Calculated properties

Within DFT-PBE, TiNbMo₂ (C2/m) is found to have a theoretical electronic band gap of 0.00 eV.

Within DFT-PBE, IrPt₃Ni₄Si₈ (Pm) is found to have a theoretical electronic band gap of 0.00 eV.

InGaPAs (Pm) was studied in DFT-PBE, where its theoretical electronic band gap equals 0.35 eV.

Within GW (G0W0 from PBEsol), YScIn₂N₄ (Cm) is found to have a theoretical electronic band gap of 1.74 eV.

Within DFT (LDA), ordered W₀.₅Mo₀.₅Te₂ (P6̄m2) (biaxial ε_∥ = -1.6%, (0001) plane) is found to have a theoretical electronic band gap of 0.64 eV.

IrCo₂ (C2/c) (biaxial ε_∥ = -0.75%, (001) plane) was studied in DFT-PBE, where its theoretical electronic band gap equals 0.00 eV.

Within HSE06@PBE, layered hexagonal aluminium nitride (biaxial ε_∥ = +1.5%, (101̄0) plane) is found to have a theoretical electronic band gap of 4.33 eV. As measured, unstrained AlN (wurtzite, P63mc) has a band gap of 6.2 eV (298 K).

Within PBEsol+D3(BJ), Al₄SbPAs₂ (Pm) (-0.75% strain applied along the [001] axis) is found to have a theoretical electronic band gap of 0.58 eV.

Within PBE0, ordered Si₀.₅Ge₂.₅N₄ (I4̄) (+1.5% biaxial strain in (001), no Poisson relaxation) is found to have a theoretical electronic band gap of 4.01 eV.

Within PBE0@PBE, ordered Ge₀.₃Si₀.₇ (Cm) (+2% biaxial strain in (100), no Poisson relaxation) is found to have a theoretical electronic band gap of 1.58 eV. Experimentally, Ge0.3Si0.7 (alloy, amorphous) has an optical gap of 1.5 eV (film, hydrogenated amorphous alloy).

ordered Ga₀.₅Al₀.₅N (P3m1) (P3m1 chemical order, 33% hetero-pairs) was studied in GW (G0W0 from PBE), where its theoretical electronic band gap equals 3.88 eV.

ordered Sn₀.₁Si₀.₄Ge₀.₅ (I4̄) was studied in optB86b-vdW, where its theoretical electronic band gap equals 0.55 eV.